DFT results

Within PBE+D3(BJ), the neutral Li vacancy in rhombohedral HgLiP (R3m) (under +3% of biaxial strain in the (111) plane, 24-atom cell) is found to have a theoretical gap between filled and empty levels of 0.000 eV.
Fe at the Ga position in WZ GaAs (5.56% Fe) was studied in DFT-PBEsol, where its theoretical gap between filled and empty levels equals 0.000 eV.
Fe at the Mn position in tetragonal MnNaSb (P4/nmm) (1 in 8) was studied in vdW-DF2, where its theoretical gap between filled and empty levels equals 0.108 eV.
Sn substituting for In in In4Sb3As (P-43m) (1 in 16) was studied in PBEsol+D3, where its theoretical gap between filled and empty levels equals 0.000 eV.
Within LAK, As at the C position in rhombohedral In2CS (R3m) (25% As) is found to have a theoretical gap between filled and empty levels of 0.000 eV.
C at the N position (next to 2 Al) in monoclinic Al4ScYN6 (Cm) (8.33% C) was studied in PBEsol0, where its theoretical gap between filled and empty levels equals 2.038 eV, its net spin moment of the cell equals 1 μB and its largest spin moment on one atom equals 0.350 μB.
A neutral N self-interstitial in rhombohedral Nb2Li16N8O (R-3) (27-atom cell) was studied in HSE06@PBE, where its theoretical gap between filled and empty levels equals 1.945 eV, its net spin moment of the cell equals 1 μB and its largest spin moment on one atom equals 0.166 μB.
Within DFT-PBEsol, Bi at the Se position (next to 3 Hf) in trigonal ordered Hf0.5Ti0.5SSe (P3m1) (1 in 8) is found to have a theoretical gap between filled and empty levels of 0.000 eV.
Within DFT-PBEsol, Y substituting for Ba in Ba2ZnTeO6 (I4/mmm) (1 in 6) is found to have a theoretical gap between filled and empty levels of 0.000 eV.
Within DFT-PBE, Sn substituting for In (site 1 of 2) in In2AlN3 (P-3m1) (25% Sn) is found to have a theoretical gap between filled and empty levels of 0.000 eV and a theoretical widest gap near the Fermi level of 0.275 eV.
Within DFT-PBE, Cl at the Br position in hexagonal Sn2RbAsBr2 (P-6m2) (1 in 8) is found to have a theoretical gap between filled and empty levels of 0.083 eV.
Within DFT (LDA), trigonal PtS2 (P-3m1) is found to have a theoretical gap between filled and empty levels of 0.000 eV.
Within DFT-r2SCAN, Sn substituting for Sb (site 3 of 3) in Ga8P3As2Sb3 (Pm) (1 in 6) is found to have a theoretical gap between filled and empty levels of 0.000 eV.
Within PBE0, Cd substituting for Al (site 3 of 4) in ScGaAl2N4 (Pmm2) (25% Cd) is found to have a theoretical gap between filled and empty levels of 0.000 eV.
Sb at the Se position in chalcopyrite GaAgSe2 (25% Sb) was studied in DFT-HSE06 (remark: doubtful: the step to a band edge, which was taken from another method's bands, may not hold here), where its theoretical gap between filled and empty levels equals 0.000 eV.
In at the Ge position in rhombohedral ordered RuGe0.25Si0.75 (R3) (1 in 4) was studied in DFT (LDA), where its theoretical gap between filled and empty levels equals 0.000 eV.
Within DFT-PBEsol, rhombohedral Si7P (R-3m) (far pair) is found to have a theoretical gap between filled and empty levels of 0.000 eV.
Within DFT-PBEsol, V substituting for Ti in TiPN3 (Amm2) (1 in 6) is found to have a theoretical gap between filled and empty levels of 0.019 eV.
A neutral Cr-on-Pb antisite (5-fold site) in CrPb2O5 (C2/m) (32-atom cell) was studied in DFT-HSE06, where its theoretical gap between filled and empty levels equals 1.955 eV, its net spin moment of the cell equals 4 μB and its largest spin moment on one atom equals 2.388 μB.
Neutral interstitial F in rhombohedral ordered Zn0.5Cd0.5Ga0.5Al1.5O4 (R3m) (28-atom cell) was studied in HSE06@PBE, where its theoretical gap between filled and empty levels equals 2.554 eV, its net spin moment of the cell equals 1 μB and its largest spin moment on one atom equals 0.369 μB.
trigonal Hg2MgSeTe2 (P3m1) was studied in DFT-PBE, where its theoretical gap between filled and empty levels equals 0.000 eV.
Within DFT-PBE, P substituting for Te in Cd2SeTe (P3m1) (1 in 9) is found to have a theoretical gap between filled and empty levels of 0.000 eV and a theoretical widest gap near the Fermi level of 0.211 eV.
Sb at the Bi position (site 2 of 3) in nevskite (BiSe) (16.7% Sb) was studied in WC, where its theoretical gap between filled and empty levels equals 0.000 eV.
A neutral Sb antisite on the Al site (next to 4 Sb) in monoclinic ordered Ga0.6Al0.4As0.4Sb0.6 (Cm) (30-atom cell) was studied in DFT-PBE, where its theoretical gap between filled and empty levels equals 0.000 eV.